Computed values

Task: estimate the HSE06 result for tetragonal AgAlGeSe4 (space group I-4, No. 82).
Answer: theoretical lowest direct bandgap 2.59 eV

Task: estimate the r2SCAN result for monoclinic Rh7Bi4S4 (space group C2/m, No. 12).
Answer: Fermi velocity (RMS average) 2.53 10⁵ m/s and intermediate plasma frequency ωp normalized to the smallest ωp 1.2

Q: What does r2SCAN give for zinc-blende Ge0.5Si0.5 (space group F-43m, No. 216)?
A: The theoretical band gap is 0.8 eV.
In the lab, Ge0.5Si0.5 (alloy, amorphous) shows an optical gap of 1.43 eV (film, hydrogenated a-Si,Ge:H, about 50 at.% Ge, magnetron sputtered, Tauc plot).

Task: estimate the r²SCAN+rVV10 result for tetragonal Ba2H2ICl (space group P4mm, No. 99).
Answer: E_form -1.7 eV per atom

Q: What does r2SCAN give for orthorhombic ZrGeTe4 (space group Cmc21, No. 36)?
A: The theoretical lowest direct bandgap is 0.70 eV.

Q: What does r2SCAN give for monoclinic lead metaniobate (space group P21/c, No. 14)?
A: The theoretical band gap is 2.9 eV.

Task: estimate the r2SCAN result for Rh3In2S2 shandite.
Answer: mean atomic volume 18 Å^3/atom

Task: estimate the PBEsol result for orthorhombic BaPd2Ge (space group Pmmn, No. 59).
Answer: minimum eigenvalue of the electron-phonon resistivity tensor ρe-ph at 300 K 14.52 micro-ohm cm, maximum-to-minimum directional resistivity ratio 18.53, Ziman resistivity ρe-ph at T = 77 K 4.81 micro-ohm cm, phonon-limited TCR at 300 K 0.35 % per K, τ_Drude(300 K) 14.9 fs and DFT-PBEsol intraband plasma frequency 3.73 eV

Q: What does r²SCAN+rVV10 give for orthorhombic KAuSe (space group Cmcm, No. 63)?
A: The E_form is -0.8 eV per atom.

Task: estimate the r²SCAN+rVV10 result for monoclinic SrBiSb (space group P21/m, No. 11).
Answer: ρ 7.09 g/cm3, E_hull (compound itself excluded from the hull) 4 meV per atom, E_coh 3.21 eV per atom and density of states at the Fermi level 0.16 per eV per atom

Q: What does r²SCAN+rVV10 give for half-Heusler ZrIrAs?
A: The electron DOS mass is 0.13 m_0, the smallest principal value of the conduction-band effective mass tensor is 0.15 m_0, the electron effective mass in the heaviest direction is 0.15 m_0, the CB to CB+1 separation ΔE at the CBM k-point is 2.14 eV, the m*_DOS,h is 1.89 m_0 and the smallest principal effective mass of holes is 0.50 m_0.

Q: What does r2SCAN give for cubic FeIr7 (space group Fm-3m, No. 225)?
A: The E_form is -0.1 eV per atom.